Computed values

Compound	Case	Functional	Remark	Initial-state Ga 2p BE shift vs. the perfect crystal (avg. of 3 atoms, 2.4 Å from defect center) [eV]	Initial-state Ga 2p BE shift vs. the perfect crystal (avg. of 3 atoms, 3.6 Å from defect center) [eV]	Ga 2p initial-state CLS (binding-energy scale, perfect-crystal reference) of one atom at a distance of 3.8 Å from the defect centre [eV]	Initial-state Ga 2p BE shift vs. the perfect crystal (avg. of 3 atoms, 4.7 Å from defect center) [eV]
ZB GaAs	Ni interstitial (Ni_i), charge 0	r2SCAN	such values missed their lab check, which had only other elements; one k-point can split like atoms by about 0.3 eV	-0.16	-0.05	0.02	0.07